When the 121Sb Mössbauer spectrum of Nb14SnSb (Cmmm) is calculated with r2SCAN, the isomeric shift of Sb referred to InSb is 2.60 mm/s, the Sb quadrupole coupling constant is 1.14 mm/s, the Vzz at the Sb nucleus is 2.61 ×10²¹ V/m² and the electric field gradient asymmetry η at the antimony nucleus is 0.99.

We ran r2SCAN on the 121Sb Mössbauer spectrum of pyrochlore Cd2Sb2O7 and found that its isomeric shift of Sb referred to InSb is 8.87 mm/s, its Sb quadrupole coupling constant is 0.54 mm/s, its Vzz at the Sb nucleus is -1.23 ×10²¹ V/m² and its electric field gradient asymmetry η at the antimony nucleus is 0.00.

When the 121Sb Mössbauer spectrum of Ru2SbTe3 (Pm) is calculated with r2SCAN, the isomeric shift of Sb referred to InSb is -0.36 mm/s, the Sb quadrupole coupling constant is -11.40 mm/s, the Vzz at the Sb nucleus is 26.0 ×10²¹ V/m² and the electric field gradient asymmetry η at the antimony nucleus is 0.97.

We ran r2SCAN on the 121Sb Mössbauer spectrum of Ti6CuSb2 (P-62m) and found that its isomeric shift of Sb referred to InSb is 2.13 mm/s, its Sb quadrupole coupling constant is -2.77 mm/s, its Vzz at the Sb nucleus is 6.32 ×10²¹ V/m² and its electric field gradient asymmetry η at the antimony nucleus is 0.00.

When the 121Sb Mössbauer spectrum of V2Sb (I4/mmm) is calculated with r2SCAN, the isomeric shift of Sb referred to InSb is 1.76 mm/s, the Sb quadrupole coupling constant is 4.25 mm/s, the Vzz at the Sb nucleus is -9.69 ×10²¹ V/m² and the electric field gradient asymmetry η at the antimony nucleus is 0.00.

When the 121Sb Mössbauer spectrum of Nb2Ir2GaSb (I-42d) is calculated with r2SCAN, the isomeric shift of Sb referred to InSb is 2.94 mm/s, the Sb quadrupole coupling constant is -0.57 mm/s, the Vzz at the Sb nucleus is 1.30 ×10²¹ V/m² and the electric field gradient asymmetry η at the antimony nucleus is 0.00.

When the 121Sb Mössbauer spectrum of CaNi4Sb12 (Im-3) is calculated with r2SCAN, the isomeric shift of Sb referred to InSb is -1.80 mm/s, the Sb quadrupole coupling constant is 3.84 mm/s, the Vzz at the Sb nucleus is -8.77 ×10²¹ V/m² and the electric field gradient asymmetry η at the antimony nucleus is 0.58.

When the 121Sb Mössbauer spectrum of Ni9InSb2 (P4/mmm) is calculated with r2SCAN, the isomeric shift of Sb referred to InSb is 2.91 mm/s, the Sb quadrupole coupling constant is -0.07 mm/s, the Vzz at the Sb nucleus is 0.171 ×10²¹ V/m² and the electric field gradient asymmetry η at the antimony nucleus is 0.00.